DFT (r2SCAN) run on Cr3NiGe4 (R3) finished: formation energy = 0.03 eV per atom
r2SCAN+rVV10 run on monoclinic CuAuO(SeO3) (P2_1/c) finished: formation energy = -0.59 eV per atom
DFT (r2SCAN) run on SnGeC (P-3m1) finished: formation energy = 0.45 eV per atom
DFT (r2SCAN) run on tetragonal Mn2FeSn (P4/mmm) finished: formation energy = 0.01 eV per atom
r2SCAN+rVV10 run on Ag4PtSe3 (P21/c) finished: formation energy = -0.16 eV per atom
r2SCAN+U run on triclinic Zn7Fe22O40 (P1) finished: formation energy = -1.68 eV per atom
DFT (r2SCAN) run on Ni3Al4 (I4/mmm) finished: formation energy = -0.62 eV per atom
DFT (r2SCAN) run on monoclinic Ga5TiO4 (P2_1/c) finished: formation energy = -1.65 eV per atom
DFT (r2SCAN) run on Ge (Ia-3) finished: formation energy = 0.17 eV per atom
DFT (r2SCAN) run on GdHf4Fe5 (P4/mmm) finished: formation energy = -0.01 eV per atom
DFT (r2SCAN) run on hexagonal CoRh (P6_3/mmc) finished: formation energy = 0.03 eV per atom
r2SCAN+U run on BaNiInO4 (P2/m) finished: formation energy = -1.71 eV per atom
DFT (r2SCAN) run on tetragonal ThFe4Al8 (I4/mmm) finished: formation energy = -0.35 eV per atom
MS2 run on HfNb3S2 (P4mm) finished: formation energy = -0.84 eV per atom
r2SCAN+rVV10 run on monoclinic Ta2SbO7 (Cc) finished: formation energy = -2.65 eV per atom
r2SCAN+U run on tetragonal CeClF (P4_2/mmc) finished: formation energy = -2.94 eV per atom
DFT (r2SCAN) run on cubic ZnBe3Se4 (P-43m) finished: formation energy = -0.89 eV per atom
DFT (r2SCAN) run on monoclinic Sr2Ga3Si4 (C2/m) finished: formation energy = -0.33 eV per atom
r2SCAN+U run on monoclinic Cu5FeAl2Cr2O10 (C2/m) finished: formation energy = -1.91 eV per atom
r2SCAN+rVV10 run on RhGaSb2 (Cmce), no spin finished: formation energy = -0.24 eV per atom
DFT (r2SCAN) run on monoclinic Y2CoTi2N5 (C2/m) finished: formation energy = -1.47 eV per atom
r2SCAN+rVV10 run on trigonal Ag17Pt4Se11 (P-3), NM calculation finished: formation energy = -0.17 eV per atom
DFT (r2SCAN) run on rhombohedral NaFe4Sb12 (R3) finished: formation energy = 0.22 eV per atom
DFT (r2SCAN) run on tetragonal ordered In0.5Al1.5O3 (P4_2/mcm) finished: formation energy = -2.77 eV per atom
r2SCAN+rVV10 run on ZnAl2SnO5 (P21) finished: formation energy = -2.42 eV per atom
DFT (r2SCAN) run on MgTaO (Cm) finished: formation energy = -1.94 eV per atom
DFT (r2SCAN) run on YCrS3 (R3c) finished: formation energy = -1.62 eV per atom
r2SCAN+rVV10 run on tetragonal CsScGeSe4 (I-4) finished: formation energy = -1.17 eV per atom
DFT (r2SCAN) run on tetragonal TaCoRu2 (P4/mmm) finished: formation energy = -0.14 eV per atom
DFT (r2SCAN) run on tetragonal technetium dioxide (TcO2) (P4_2/mnm) finished: formation energy = -1.68 eV per atom [measured: TcO2 (P21/c): formation enthalpy = -103.4 kcal/mol, or -1.495 eV/atom (298 K)]
r2SCAN+rVV10 run on trigonal Ga2O(CN2)2 (P-3) finished: formation energy = -0.41 eV per atom
DFT (r2SCAN) run on orthorhombic Al2RuO5 (Pnnm) finished: formation energy = -2.39 eV per atom